At the r2SCAN0 level, cesium tetrafluoroborate (CsBF4) (space group F-43m) shows a calculated bandgap of 10.82 eV.

At the r2SCAN+rVV10 level, scheelite-type lutetium arsenate shows a heat of formation of -2.65 eV per atom.

At the DFT (PBE) level, UMgOs2 (space group Fm-3m) shows an average volume per atom of 17.6 Å³ per atom.

At the DFT (PBE) level, M-yttrium tantalate shows a mass per unit volume of 7.37 g/cm3, an energy relative to competing phases of 4 meV atom⁻¹ and an E_coh of 7.39 eV per atom. In the lab, YTaO4 (phase not stated) shows a density of 7.5 g/cm³ (Nb-activated phosphor).